Computed values

We ran HISS on a slab model of the (001) surface of BaMgS2 (about 9 Å thick (on the ordered crystal's own axes), with Pb for the outermost Ba) and found that its calculated smallest direct gap is 2.731 eV.